Calculated properties

Ti15RuS32 (R-3m) by r2SCANh (remark: the magnetic order is undecided) => total magnetic moment per atom 0.0 Bohr magnetons per atom